| Crystal | Symmetry | Functional | Result |
|---|---|---|---|
| La3Pd4Al4 | I-43m | DFT (r2SCAN) | unscreened plasma frequency 2.56 eV; RMS Fermi velocity 2.10 ×10⁵ m/s; product of resistivity and mean free path 18.4 ×10⁻¹⁶ Ω m² |
| Y4PdPSe2 | P2/m | DFT (r2SCAN) | unscreened plasma frequency 2.60 eV; RMS Fermi velocity 3.42 ×10⁵ m/s; product of resistivity and mean free path 26.0 ×10⁻¹⁶ Ω m²; minimum unscreened plasma frequency 1.97 eV; max. plasma freq. 2.88 eV; resistivity–mean free path product along the best axis 21.3 ×10⁻¹⁶ Ω m² |
| Hf2Cd | I4/mmm | DFT (r2SCAN) | unscreened plasma frequency 3.70 eV; RMS Fermi velocity 4.56 ×10⁵ m/s; product of resistivity and mean free path 17.4 ×10⁻¹⁶ Ω m²; minimum unscreened plasma frequency 3.45 eV; max. plasma freq. 3.82 eV; resistivity–mean free path product along the best axis 15.6 ×10⁻¹⁶ Ω m² |
| Cu5GaGe | Cmcm | DFT (r2SCAN) | unscreened plasma frequency 5.98 eV; RMS Fermi velocity 7.73 ×10⁵ m/s; product of resistivity and mean free path 11.4 ×10⁻¹⁶ Ω m²; minimum unscreened plasma frequency 5.32 eV; max. plasma freq. 6.50 eV; resistivity–mean free path product along the best axis 9.79 ×10⁻¹⁶ Ω m² |
| Ni3IrGe4 | Pm | DFT (r2SCAN) | unscreened plasma frequency 3.63 eV; RMS Fermi velocity 5.07 ×10⁵ m/s; product of resistivity and mean free path 20.0 ×10⁻¹⁶ Ω m²; minimum unscreened plasma frequency 2.72 eV; max. plasma freq. 4.13 eV; resistivity–mean free path product along the best axis 16.0 ×10⁻¹⁶ Ω m² |
| La3RhSn5 | P-62m | DFT (r2SCAN) | unscreened plasma frequency 3.32 eV; RMS Fermi velocity 3.89 ×10⁵ m/s; product of resistivity and mean free path 19.3 ×10⁻¹⁶ Ω m²; minimum unscreened plasma frequency 2.92 eV; max. plasma freq. 3.50 eV; resistivity–mean free path product along the best axis 17.9 ×10⁻¹⁶ Ω m² |
| Bi3Sb2 | Cm | r2SCAN+rVV10 | unscreened plasma frequency 0.81 eV; RMS Fermi velocity 4.54 ×10⁵ m/s; product of resistivity and mean free path 368 ×10⁻¹⁶ Ω m²; minimum unscreened plasma frequency 0.72 eV; max. plasma freq. 0.92 eV; resistivity–mean free path product along the best axis 288 ×10⁻¹⁶ Ω m² |
| Nb2WB2 | P4/mbm | DFT (r2SCAN) | unscreened plasma frequency 3.49 eV; RMS Fermi velocity 4.83 ×10⁵ m/s; product of resistivity and mean free path 20.8 ×10⁻¹⁶ Ω m²; minimum unscreened plasma frequency 3.20 eV; max. plasma freq. 4.01 eV; resistivity–mean free path product along the best axis 15.1 ×10⁻¹⁶ Ω m² |
| Mg3Ag2Ga4 | C2/m | DFT (r2SCAN) | unscreened plasma frequency 5.20 eV; RMS Fermi velocity 8.24 ×10⁵ m/s; product of resistivity and mean free path 16.1 ×10⁻¹⁶ Ω m²; minimum unscreened plasma frequency 4.37 eV; max. plasma freq. 5.80 eV; resistivity–mean free path product along the best axis 13.5 ×10⁻¹⁶ Ω m² |
| PdCu2Zn3 | P4/mmm | DFT (r2SCAN) | unscreened plasma frequency 8.03 eV; RMS Fermi velocity 10.6 ×10⁵ m/s; product of resistivity and mean free path 8.42 ×10⁻¹⁶ Ω m²; minimum unscreened plasma frequency 7.51 eV; max. plasma freq. 8.27 eV; resistivity–mean free path product along the best axis 7.78 ×10⁻¹⁶ Ω m² |
| Hf2NiC | Cmcm | DFT (r2SCAN) | unscreened plasma frequency 4.19 eV; RMS Fermi velocity 4.90 ×10⁵ m/s; product of resistivity and mean free path 15.1 ×10⁻¹⁶ Ω m²; minimum unscreened plasma frequency 2.12 eV; max. plasma freq. 5.02 eV; resistivity–mean free path product along the best axis 11.1 ×10⁻¹⁶ Ω m² |
| MnNi15Zn4 | P4/mmm | DFT (r2SCAN) | unscreened plasma frequency 4.24 eV; RMS Fermi velocity 3.47 ×10⁵ m/s; product of resistivity and mean free path 11.5 ×10⁻¹⁶ Ω m²; minimum unscreened plasma frequency 3.61 eV; max. plasma freq. 4.52 eV; resistivity–mean free path product along the best axis 9.89 ×10⁻¹⁶ Ω m² |
| SrMgGa2Al2 | P-3m1 | DFT (r2SCAN) | unscreened plasma frequency 6.02 eV; RMS Fermi velocity 8.33 ×10⁵ m/s; product of resistivity and mean free path 12.2 ×10⁻¹⁶ Ω m²; minimum unscreened plasma frequency 4.36 eV; max. plasma freq. 6.69 eV; resistivity–mean free path product along the best axis 10.3 ×10⁻¹⁶ Ω m² |
| Ba6AsTe2At3 | C2/m | r2SCAN+rVV10 | unscreened plasma frequency 2.78 eV; RMS Fermi velocity 5.55 ×10⁵ m/s; product of resistivity and mean free path 36.3 ×10⁻¹⁶ Ω m²; minimum unscreened plasma frequency 2.53 eV; max. plasma freq. 2.92 eV; resistivity–mean free path product along the best axis 33.6 ×10⁻¹⁶ Ω m² |
| Nb2AuIn | I4/mmm | DFT (r2SCAN) | unscreened plasma frequency 4.81 eV; RMS Fermi velocity 4.72 ×10⁵ m/s; product of resistivity and mean free path 11.5 ×10⁻¹⁶ Ω m²; minimum unscreened plasma frequency 4.08 eV; max. plasma freq. 5.13 eV; resistivity–mean free path product along the best axis 9.67 ×10⁻¹⁶ Ω m² |
| Zr4BiAs2P | P-6m2 | DFT (r2SCAN) | unscreened plasma frequency 2.49 eV; RMS Fermi velocity 4.53 ×10⁵ m/s; product of resistivity and mean free path 38.2 ×10⁻¹⁶ Ω m²; minimum unscreened plasma frequency 1.90 eV; max. plasma freq. 2.74 eV; resistivity–mean free path product along the best axis 31.8 ×10⁻¹⁶ Ω m² |
| La6CoPtIn2 | P-1 | DFT (r2SCAN) | unscreened plasma frequency 2.21 eV; RMS Fermi velocity 2.91 ×10⁵ m/s; product of resistivity and mean free path 31.6 ×10⁻¹⁶ Ω m²; minimum unscreened plasma frequency 1.77 eV; max. plasma freq. 2.55 eV; resistivity–mean free path product along the best axis 25.2 ×10⁻¹⁶ Ω m² |
| Ti2Pd2GaAl | P-6m2 | DFT (r2SCAN) | unscreened plasma frequency 2.62 eV; RMS Fermi velocity 2.85 ×10⁵ m/s; product of resistivity and mean free path 22.6 ×10⁻¹⁶ Ω m²; minimum unscreened plasma frequency 2.58 eV; max. plasma freq. 2.70 eV; resistivity–mean free path product along the best axis 19.9 ×10⁻¹⁶ Ω m² |
| Pt9Cu2Au | P4/mmm | DFT (r2SCAN) | unscreened plasma frequency 5.44 eV; RMS Fermi velocity 4.37 ×10⁵ m/s; product of resistivity and mean free path 8.36 ×10⁻¹⁶ Ω m²; minimum unscreened plasma frequency 5.14 eV; max. plasma freq. 5.59 eV; resistivity–mean free path product along the best axis 8.07 ×10⁻¹⁶ Ω m² |
| Ca2Ni3Si5 | Ibam | DFT (r2SCAN) | unscreened plasma frequency 3.65 eV; RMS Fermi velocity 4.81 ×10⁵ m/s; product of resistivity and mean free path 18.9 ×10⁻¹⁶ Ω m²; minimum unscreened plasma frequency 3.28 eV; max. plasma freq. 3.92 eV; resistivity–mean free path product along the best axis 17.2 ×10⁻¹⁶ Ω m² |
| Ba4Rh3Cu | Pmm2 | DFT (r2SCAN) | unscreened plasma frequency 2.43 eV; RMS Fermi velocity 3.42 ×10⁵ m/s; product of resistivity and mean free path 31.4 ×10⁻¹⁶ Ω m²; minimum unscreened plasma frequency 0.90 eV; max. plasma freq. 3.83 eV; resistivity–mean free path product along the best axis 13.1 ×10⁻¹⁶ Ω m² |
| LaCu3Pd4O12 | Im-3 | r2SCAN+U | unscreened plasma frequency 2.13 eV; RMS Fermi velocity 2.76 ×10⁵ m/s; product of resistivity and mean free path 33.3 ×10⁻¹⁶ Ω m²; current spin polarisation P 26 % |
| MnRuAl2 | P4/mmm | DFT (r2SCAN) | unscreened plasma frequency 3.21 eV; RMS Fermi velocity 4.84 ×10⁵ m/s; product of resistivity and mean free path 24.2 ×10⁻¹⁶ Ω m²; minimum unscreened plasma frequency 3.05 eV; max. plasma freq. 3.29 eV; resistivity–mean free path product along the best axis 21.5 ×10⁻¹⁶ Ω m² |
| V6O11 | Cmcm | r2SCAN+U | unscreened plasma frequency 0.19 eV; RMS Fermi velocity 1.03 ×10⁵ m/s; minimum unscreened plasma frequency 0.12 eV; max. plasma freq. 0.26 eV; resistivity–mean free path product along the best axis 838 ×10⁻¹⁶ Ω m²; current spin polarisation P 100 % |